wurtzite GaN (P63mc), B on Ga's site next to Mn on Ga's site, charge +1, C1 symmetry, local vibrational mode: the 7th highest of 10, mostly of atoms other than the defect's B, in a phonon gap
functional: r2SCAN meta-GGA
kinetic energy distribution (KED) fraction for the B atom in the defect: 0.05
modal KE fraction (nearby N, 3rd highest value of 3): 0.05

4H-silicon carbide, complex of a substitutional Cl impurity at the C site and a substitutional P impurity at the Si site, 4H polytype, charge +2, Cs symmetry, local vibrational mode: the highest of 3, mostly of atoms other than the defect's P, in a phonon gap
functional: r2SCAN meta-GGA
fractional contribution to the mode kinetic energy from a C neighbour 1.80 Å away from the P of the defect: 0.67
kinetic energy distribution (KED) fraction for the P atom in the defect: 0.03

zinc-blende InP (F-43m), Be on In's site next to P on In's site, charge 0, Cs symmetry, local vibrational mode: the highest of 13 found about its light atoms
functional: r2SCAN meta-GGA
remark: further local modes may be missing
kinetic energy distribution (KED) fraction for the Be atom in the defect: 0.82
mode KE fraction on one P at 2.24 Å from defect Be (higher of 2 values): 0.08
kinetic energy fraction of the mode localized on the smaller contributor of the 2 P neighbors at 2.24 Å from the defect Be: 0.08
angle of the mode eigenvector to a ⟨110⟩ axis at the defect's beryllium atom: 0 °